First-principles data

compound; system; theory; remark; result
SiO2 on Si0.75Ge0.25(001) strained to Si; Si dangling bond (backed by two Si and one Ge, a centre of the Pb family) with B in place of the Si near the interface, 0.9 Å into the Si0.75Ge0.25 from interface 1; HSE; "one site in one model; not checked against measurements"; passivation reaction energy (negative if exothermic) exchanging atoms with α-rhombohedral B and Si (Fermi level at mid-gap of Si0.75Ge0.25) 0.05 eV
B-for-Si substitution at a Si dangling bond whose Si is back-bonded to two C and one N, near the nitrided SiO2/4H-SiC(11-20) interface; Δz = 0.7 Å into 4H-SiC from interface 1; r²SCAN; "one site in one model; not checked against measurements"; passivation reaction energy (negative if exothermic) exchanging atoms with α-rhombohedral B and Si (Fermi level at mid-gap of 4H-SiC) -0.33 eV
dangling-bond Si atom (neighbours: two N, one O) exchanged for B, near the interface of Si2N2O on Si(001); depth in a-Si2N2O = 3.5 Å, relative to interface 1; HISS; "one site in one model; not checked against measurements"; passivation reaction energy (negative if exothermic) exchanging atoms with α-rhombohedral B and Si (Fermi level at mid-gap of Si) -0.96 eV